Calculated properties

Formula & Symmetry & Method & V/N [A^3/atom] \\
\hline
KVMoO6 & Pnma & r2SCAN & 14.0 \\
monoclinic KLiCoS$_2$ & P2$_1$/c & r2SCAN & 20.2 \\